We ran r²SCAN on WTi2Si6 [C222] and found that its elastic Debye temperature θ_D is 681.2 K.
We ran PBEsol on Pt₅IrSi₃ [Amm2, orthorhombic] and found that its elastic Debye temperature θ_D is 195.1 K.
When MgZn₂CdTe₄ [Pm, monoclinic] is calculated with revPBE0, the elastic Debye temperature θ_D is 198.5 K.
We ran PBEsol on CsLi₂TeCl [I4mm, tetragonal] and found that its elastic Debye temperature θ_D is 149.3 K.
We ran AM05 on NaLi₂F₃ [Immm, orthorhombic] and found that its elastic Debye temperature θ_D is 486.8 K.
We ran PBEsol on V4CN3 [Pmm2] and found that its elastic Debye temperature θ_D is 1000 K.
We ran PBEsol on HfGe₂SiO₈ [I-4m2, tetragonal] and found that its elastic Debye temperature θ_D is 521.1 K.
When Ti2Cu3 [C2/m] is calculated with PBEsol, the elastic Debye temperature θ_D is 369.8 K.
We ran SevenNet-0 (machine-learned potential) on MgCd₅S₄Se₂ [Cm, monoclinic] and found that its elastic Debye temperature θ_D is 198.2 K.
We ran PBEsol on WMoPt₂Al₄ [Pmmm, orthorhombic] and found that its elastic Debye temperature θ_D is 337.1 K.
When La₃YO₈ [Cm, monoclinic] is calculated with PBEsol, the elastic Debye temperature θ_D is 407.9 K.
When BaYAgTe3 [Cmcm] is calculated with PBEsol, the elastic Debye temperature θ_D is 185.7 K.
We ran PBEsol on MgGe2HgTe4 [P2/m] and found that its elastic Debye temperature θ_D is 202.5 K.
We ran PBEsol on TiTa2Mo [Fm-3m] and found that its elastic Debye temperature θ_D is 290.9 K.
We ran PBEsol on AuAgS₄ [P2/c, monoclinic] and found that its elastic Debye temperature θ_D is 233.7 K.
We ran PET-OMat-S (machine-learned potential) on FeTaO₄ [F222, orthorhombic] and found that its elastic Debye temperature θ_D is 395.0 K.
When LiOsCl₆ [P-1, triclinic] is calculated with PET-OMat-S (machine-learned potential), the elastic Debye temperature θ_D is 162.7 K.
We ran PET-OMat-S (machine-learned potential) on YNiB₂ [Amm2, orthorhombic] and found that its elastic Debye temperature θ_D is 467.2 K.
When Zn₄S₂SeTe [I-42m, tetragonal] is calculated with PBEsol, the elastic Debye temperature θ_D is 288.3 K.
We ran HSE06 on Zr₂VIn [P4/mmm, tetragonal] and found that its elastic Debye temperature θ_D is 270.1 K.
When KBeAs [P-6m2, hexagonal] is calculated with PBEsol, the elastic Debye temperature θ_D is 375.7 K.
When V₈NiPd [Cmmm, orthorhombic] is calculated with PET-OMat-S (machine-learned potential), the elastic Debye temperature θ_D is 346.1 K.
We ran PBEsol on Al2SiTe [I-42d] and found that its elastic Debye temperature θ_D is 330.5 K.
When In₄PAsSb₂ [Amm2, orthorhombic] is calculated with PET-MAD-S 1.6 (machine-learned potential), the elastic Debye temperature θ_D is 216.5 K.
When ZrWMo₂ [Fm-3m, cubic] is calculated with PBEsol, the elastic Debye temperature θ_D is 346.9 K.
When Rb₂ZnCl₂Br₂ [I4/mmm, tetragonal] is calculated with LDA, the elastic Debye temperature θ_D is 169.5 K.
When Ba₄SbAs₃O₁₄ [C2/m, monoclinic] is calculated with SevenNet-l3i5 (machine-learned potential), the elastic Debye temperature θ_D is 468.2 K.
We ran PBEsol on Au2ZnSiS2Te2 [C2] and found that its elastic Debye temperature θ_D is 191.5 K.
We ran HSE06 on IrPtAl₄ [C2/m, monoclinic] and found that its elastic Debye temperature θ_D is 427.4 K.
We ran PBEsol on KLi₆PO₆ [R-3m, rhombohedral] and found that its elastic Debye temperature θ_D is 784.7 K.
We ran PBEsol on Fr₂Na₃Cl₅ [C2/m, monoclinic] and found that its elastic Debye temperature θ_D is 162.0 K.
We ran PBEsol on BeZnS₂ [I-42d, tetragonal] and found that its elastic Debye temperature θ_D is 482.8 K.